Simulation summary

Co4Zn9 (I-43m) by DFT-r2SCAN → G 55 GPa, Young modulus 142 GPa
Y2IrO6 (P21/c) by Boltzmann equation in r2SCAN (remark: without scattering by spins) → κL,max/κL,min at 300 K (r2SCAN, BTE) 2.04, κ_lat along the lowest-conductivity axis (T = 300 K, BTE, r²SCAN) 2.34 W/(m K), BTE-calculated mean phonon thermal conductivity κph at 300 K using the r²SCAN functional 3.71 W/(m K), isotropically averaged lattice contribution to the thermal conductivity for a crystallite size of 50 nm at 300 K (DFT, r2SCAN) 2.2 W/(m K)
Au2InGaTe4 (Pccm) by perturbation theory (r2SCAN) → optical dielectric constant (AMSET input) 8.8
BeCdSi2P4 (I-4) by DFT-r2SCAN → density 3.31 g/cm3, formation energy with respect to competing phases 48 meV/atom, cohesive energy 3.79 eV/atom